YAl2 in Fd-3m, (100) surface, ending in half a plane of Y over 2 Al by r2SCAN meta-GGA -> vacuum work function 3.2 eV
tau4-FeAl₃Si₂ in Pbcn, no. 60, (001) surface, a half layer of Al termination above Al and Si by r2SCAN meta-GGA -> vacuum work function 4.2 eV
orthorhombic Ba₆BiSe₄ in Cmcm, no. 63, (100) surface, 0.5 Bi (out of Ba₆BiSe₄) termination above Ba₆Bi₀.₅Se₄ (out of Ba₆BiSe₄) and Ba₆BiSe₄ by r2SCAN+rVV10 -> vacuum work function 2.8 eV
orthorhombic HoCoGa in Pnma, no. 62, (101) surface, Ho termination above Ga by r2SCAN meta-GGA -> vacuum work function 3.2 eV
tetragonal Y₅Cu₃ in P4/mmm, no. 123, (101) surface, Y termination above Y, Y, Y and Y by r2SCAN meta-GGA -> vacuum work function 3.3 eV
trigonal TaNiP₈ in P3̄1c, no. 163, (101̄1) surface, 3 P termination above P by r2SCAN meta-GGA -> vacuum work function 5.1 eV
monoclinic Ca₂NiSn₂ in C2/m, no. 12, (010) surface, Ca₂NiSn₂ termination above Ca₂NiSn₂ by r2SCAN meta-GGA -> vacuum work function 3.6 eV
hexagonal MgZr₂C in P6₃/mmc, no. 194, (101̄0) surface, Mg (out of MgZr₂) termination above 2 Zr (out of MgZr₂) and 2 C by r2SCAN meta-GGA -> vacuum work function 3.6 eV
Th3P4-type La₃Se₄, (100) surface, La termination above 2 Se by r2SCAN+rVV10 -> vacuum work function 2.4 eV
monoclinic LaMg₂Ni₂ in C2/m, no. 12, (010) surface, LaMg₂Ni₂ termination above LaMg₂Ni₂ by r2SCAN meta-GGA -> vacuum work function 3.4 eV
hexagonal BiInO₂ in P6₃/mmc, no. 194, (101̄1) surface, a half layer of In termination above O by r2SCAN meta-GGA -> vacuum work function 4.5 eV
Dy-123 (DyBCO), (100) surface, Ba₂DyO₂ termination above Cu₃O₅ by r2SCAN meta-GGA -> vacuum work function 1.5 eV